| compound | system | theory | remark | result |
|---|---|---|---|---|
| surface reaction cyclo[CCCH2CH2CHCHCH2CH](ads) → cyclo[CCCH2CH2CCHCH2CH](ads) + H(ads) on Rh(211) | - | harmonic transition-state theory on optB88-vdW//rev-vdW-DF2 | the same calculation in rev-vdW-DF2 missed its lab check on barriers | log10 of the forward rate constant in s⁻¹ (200 °C) 6.0; log10 of the forward rate constant in s⁻¹ (300 °C) 7.3; log10 of the forward rate constant in s⁻¹ (400 °C) 8.2; log10 of the backward rate constant in s⁻¹ (300 °C, per site at unit coverages) 8.9 |
| the reaction Ru(cymene)(tmm)* + O* → Ru(cyclo[C(CH(CH3)2)CHCHC(CH2)CHCH])(tmm)* + OH* on Ru(0001) | cymene: p-cymene, tmm: trimethylenemethane | harmonic transition-state theory on RPBE//rev-vdW-DF2 | - | log10 of the forward rate constant in s⁻¹ (200 °C, per site at unit coverages) -1.7; log10 of the forward rate constant in s⁻¹ (300 °C, per site at unit coverages) 0.9; log10 of the forward rate constant in s⁻¹ (400 °C, per site at unit coverages) 2.6; log10 of the backward rate constant in s⁻¹ (300 °C, per site at unit coverages) -14.2 |
| reaction MoCpCl2* → MoCl2* + (Cp)* on Mo(110) | - | harmonic transition-state theory on r²SCAN+rVV10//rev-vdW-DF2 | the same calculation in rev-vdW-DF2 missed its lab check on barriers; only an estimate, as no saddle converged | log10 of the forward rate constant in s⁻¹ (200 °C) 3.0; log10 of the forward rate constant in s⁻¹ (300 °C) 4.6; log10 of the forward rate constant in s⁻¹ (400 °C) 5.7; log10 of the backward rate constant in s⁻¹ (300 °C, per site at unit coverages) 1.1 |